DFT results

Task: estimate the r²SCAN result for the (301) face of CoPt$_8$ (I4/mmm) (remark: on (301), next to Pt).
Answer: barrier to splitting adsorbed H2S in r2SCAN 0.12 eV, energy of H2S's fragments side by side in r2SCAN -1.56 eV and transition-state energy for splitting H2S in r2SCAN -0.784 eV

Task: estimate the r²SCAN result for the (114) face of Au$_3$Pd$_4$Zn (I4/mmm) (remark: on (114), next to Pd).
Answer: barrier to splitting adsorbed H2S in r2SCAN 0.17 eV, energy of H2S's fragments side by side in r2SCAN -1.35 eV and transition-state energy for splitting H2S in r2SCAN -0.619 eV

Task: estimate the r²SCAN result for the (110) face of HfPd$_8$ (I4/mmm) (remark: on (110), next to Pd).
Answer: barrier to splitting adsorbed H2S in r2SCAN 0.05 eV, energy of H2S's fragments side by side in r2SCAN -2.09 eV and transition-state energy for splitting H2S in r2SCAN -0.766 eV

Task: estimate the r²SCAN result for the (01-11) face of GaIn$_2$Pd$_2$ (P-3m1) (remark: on (01−11), S next to In, H to Pd).
Answer: barrier to splitting adsorbed H2S in r2SCAN 0.31 eV and transition-state energy for splitting H2S in r2SCAN -0.035 eV

Task: estimate the r²SCAN result for the (001) face of Cd$_5$Pd$_6$Y (P2/m) (remark: on (001), S next to Cd and Pd, H to Pd).
Answer: barrier to splitting adsorbed H2S in r2SCAN 0.31 eV and transition-state energy for splitting H2S in r2SCAN -0.041 eV

Q: What does r²SCAN give for the (100) face of AlGePd$_5$ (P4/mmm) (remark: on (100), nearest to Pd)?
A: The barrier to splitting adsorbed H2S in r2SCAN is 0.44 eV, the energy of H2S's fragments side by side in r2SCAN is -1.34 eV and the transition-state energy for splitting H2S in r2SCAN is -0.318 eV.

Task: estimate the r²SCAN result for the (210) face of NiPdTe (Pnma) (remark: on (210), S next to Ni, H to Ni and Pd).
Answer: barrier to splitting adsorbed H2S in r2SCAN 0.43 eV and transition-state energy for splitting H2S in r2SCAN -0.018 eV

Task: estimate the r²SCAN result for the (0001) face of Fe$_7$Pt$_6$ (R-3m) (remark: on the Pt side of (0001), S nearest to Fe, H to Pt).
Answer: barrier to splitting adsorbed H2S in r2SCAN 0.05 eV and transition-state energy for splitting H2S in r2SCAN -0.545 eV